Calculated properties

PBE0-D3(BJ)/SMD//B3LYP-D4 with no outer waters predicts that the binding of C$_{6}$H$_{4}$O$_{2}$²⁻ to [Sc(C$_{6}$H$_{4}$O$_{2}$)(H$_{2}$O)$_{4}$]⁺ in water to give [Sc(C$_{6}$H$_{4}$O$_{2}$)$_{2}$(H$_{2}$O)$_{2}$]⁻ and 2 H$_{2}$O (ligand, in any protonation state: catecholate) (remark: the same calculation in ωB97M-V/SMD missed its lab check; the method's mean absolute error on like measurements is 10.0 log units) has a log10 K$_{assoc}$ at T = 25 °C of 26.9.
ωB97M-V/C-PCM//B3LYP-D4 with no outer waters gives [Sn(H$_{2}$O)$_{5}$]^2+ + C$_{2}$H$_{8}$N$_{2}$ <=> [Sn(C$_{2}$H$_{9}$N$_{2}$)(OH)(H$_{2}$O)$_{3}$]^2+ + H$_{2}$O (aqueous) (ligand, in any protonation state: ethylenediamine) (remark: the same calculation in ωB97M-V/SMD missed its lab check) a log10 K$_{assoc}$ at T = 25 °C of 16.2.
ωB97M-V/SMD//B3LYP-D4 with no outer waters gives the reaction of aqueous Co(H$_{2}$PO$_{4}$)$_{2}$(H$_{2}$O)$_{4}$ with H$_{2}$PO$_{4}$⁻ to form Co(H$_{2}$PO$_{4}$)$_{3}$(H$_{2}$O)$_{3}$⁻ and H$_{2}$O (ligand, in any protonation state: phosphate) (remark: this method missed its lab check; the method's mean absolute error on like measurements is 9.3 log units) a log10 K$_{assoc}$ at T = 25 °C of 4.2 and a standard free energy of reaction (ΔG°_r, 25 °C) of -23.8 kJ mol⁻¹.
ωB97M-V/SMD//B3LYP-D4 with 12 explicit outer waters gives the aqueous equilibrium [Sr(H2O)9]²⁺ + C10H12N2O8⁴⁻ ⇌ [Sr(C10H12N2O8)(H2O)3]²⁻ + 6 H2O (ligand, in any protonation state: ethylenediaminetetraacetate) (remark: this method missed its lab check; the method's mean absolute error on like measurements is 2.5 log units) a log10 K$_{assoc}$ at T = 25 °C of 20.6 and a standard free energy of reaction (ΔG°_r, 25 °C) of -117.4 kJ mol⁻¹.